First-principles data

* monoclinic HfO2 (P21/c), Ba on Hf's site, net spin 1 μB at charge -1 and 0 μB at charge -2: DD-r²SCAN + one-dimensional multiphonon theory with HSE06 coupling (remark: one charge is never the lowest (negative U); the host also self-traps holes; from an extrapolated curve; other routes probably dominate; near or past the s-wave limit, so it only shows fast capture; depends on where the coupling is taken; such values missed their lab check badly, and real capture can be far faster) direct multiphonon capture cross-section at 300 K (hole capture at charge -2) 4.3e-16 cm²